Calculated properties

Si4GeC3 (P-43m) by PBE (remark: doubtful: it includes the strain energy of another functional's geometry) => alloy formation enthalpy from the F-43m parent compounds SiC and SiGe 408.9 meV atom⁻¹
Si2GeC (P-4m2) by PET-OMAD-S (machine-learned potential) (remark: doubtful: the cell and its end members may not have kept one structure) => alloy formation enthalpy from the F-43m parent compounds SiC and SiGe 369.3 meV atom⁻¹